| Compound | Symmetry | System | Theory | Remark | Result |
|---|---|---|---|---|---|
| B-diniobium pentoxide | #15 | Ba-on-Nb substitution | HSE06 | - | distance from the Ba atom to its nearest neighbour, O (charge -1) 2.44 Å; displacement of the Ba atom from the lattice site (charge -1) 0.56 Å; distance from the Ba atom to its nearest neighbour, O (charge -3) 2.44 Å; displacement of the Ba atom from the lattice site (charge -3) 0.50 Å |
| hafnium zirconate | #2 | Ba-on-Zr substitution, an ordered alloy | r2SCAN | - | distance from the Ba atom to its nearest neighbour, O (charge +4) 2.43 Å; displacement of the Ba atom from the lattice site (charge +4) 0.43 Å; distance from the Ba atom to its nearest neighbour, O (charge 0) 2.37 Å; displacement of the Ba atom from the lattice site (charge 0) 0.63 Å; distance from the Ba atom to its nearest neighbour, O (charge -1) 2.38 Å; displacement of the Ba atom from the lattice site (charge -1) 0.44 Å |
| ferroelectric orthorhombic zirconium(IV) oxide | - | Ba-on-Zr substitution | HSE06 | this charge state isn't settled | distance from the Ba atom to its nearest neighbour, O (charge 0) 2.45 Å; displacement of the Ba atom from the lattice site (charge 0) 0.45 Å |